Simulation summary

## YRhZn(10-10) in P-62m, 12.2 Å thick film
hybrid DFT (HSE06) results
workfunction: 3.04 eV

## SrMgAg₂Zn₂(11-20) in P-3m1, 9.0 Å thick film
MVS results
workfunction: 3.53 eV

## double perovskite Sr₂InNbO₆(0 1 0) in P2₁/c, 5.8 Å thick film
hybrid DFT (HSE06) results
average nearest-neighbor distance: 2.020 angstrom
vertical distance between the film's topmost and bottommost nuclei: 4.840 angstrom
minimum interatomic distance: 1.823 angstrom

## AuSnBi(11-20) in P3m1, 4.2 Å thick film
DFT (r2SCAN) results
DOS near E_F (about ±0.2 eV): 0.624 states/eV per atom